Calculations on an Al-on-Ti substitution (Al_Ti) in O3PbTi (#148) with the study of a defect (r2SCAN+rVV10, against HSE06's band edges) yield a defect's formation energy in mid-gap, under the growth that favours it of -0.13 eV.
Calculations on an interstitial H atom (H_i) in NaO2Rb (#194) with the study of a defect (r2SCAN, against HSE06's band edges) yield a defect's formation energy in mid-gap, under the growth that favours it of 0.48 eV.
Calculations on interstitial H in Cs2AgSbBr6 double perovskite (Fm-3m) with the study of a defect (r2SCAN+rVV10, against HSE06's band edges) yield a defect's formation energy in mid-gap, under the growth that favours it of 1.78 eV and a formation energy of interstitial H⁺ at the valence-band top of 1.39 eV.
Calculations on an interstitial H atom (H_i) in Cu2Se3Si (#9) with the study of a defect (r2SCAN+rVV10, against HSE06's band edges) yield a defect's formation energy in mid-gap, under the growth that favours it of 1.33 eV.
Calculations on an interstitial H atom (H_i) in Cl4Th (#141) with the study of a defect (r2SCAN+rVV10, against HSE06's band edges) yield a defect's formation energy in mid-gap, under the growth that favours it of 1.71 eV.
Calculations on a Tl vacancy (V_Tl) in AsSe2Tl (#1) with the study of a defect (r2SCAN, against HSE06's band edges, with one trapped carrier's self-interaction removed) yield a defect's formation energy in mid-gap, under the growth that favours it of 0.29 eV.
Calculations on a Cl vacancy (V_Cl) in Cl5Mg4P (#12) with the study of a defect (r2SCAN+rVV10, against HSE06's band edges) yield a defect's formation energy in mid-gap, under the growth that favours it of 1.03 eV.
Calculations on an interstitial H atom (H_i) in O4Rb4Sn (#2) with the study of a defect (r2SCAN, against HSE06's band edges) yield a defect's formation energy in mid-gap, under the growth that favours it of 0.08 eV.
With the study of a defect (r2SCAN+rVV10, against HSE06's band edges), we obtain for an interstitial H atom (H_i) in Br3RbSn (#33) a defect's formation energy in mid-gap, under the growth that favours it of 1.04 eV and a formation energy of interstitial H⁺ at the valence-band top of 1.67 eV.
Calculations on interstitial H in Cu2ZrBr6 (C2) with the study of a defect (r2SCAN+rVV10, against HSE06's band edges) yield a defect's formation energy in mid-gap, under the growth that favours it of 1.50 eV.
Calculations on an interstitial H atom (H_i) in CsNaS2 (#194) with the study of a defect (r2SCAN+rVV10, against HSE06's band edges) yield a defect's formation energy in mid-gap, under the growth that favours it of 1.03 eV.
Calculations on a C-on-N substitution (C_N) in ClLi4N (#166) with the study of a defect (r2SCAN, against HSE06's band edges) yield a defect's formation energy in mid-gap, under the growth that favours it of 2.36 eV.
With the study of a defect (r2SCAN+rVV10, against HSE06's band edges), we obtain for a P-on-S substitution (P_S) in Rb2S3Si (#12) a defect's formation energy in mid-gap, under the growth that favours it of 0.81 eV.
Calculations on Be on B's site in BPSe4 (I-4) with the study of a defect (r2SCAN+rVV10, against HSE06's band edges) yield a defect's formation energy in mid-gap, under the growth that favours it of -0.01 eV.
With the study of a defect (r2SCAN+rVV10, against HSE06's band edges), we obtain for a Se-on-Br substitution (Se_Br) in Br3CsPd (#14) a defect's formation energy in mid-gap, under the growth that favours it of 0.89 eV and a defect's classical barrier to capture of 1.37 eV.
With the study of a defect (r2SCAN+rVV10, against HSE06's band edges), we obtain for an interstitial H atom (H_i) in delafossite CuInO2 a defect's formation energy in mid-gap, under the growth that favours it of 1.63 eV.